Calculated properties

## LaCo2AsN (space group Cmcm), As and Co on each other's sites, charge: 0
DFT-r2SCAN results
remark: ends as another defect, in which an exchanged atom lies far from the site that it was given
formation energy of a close antisite pair: 2.46 eV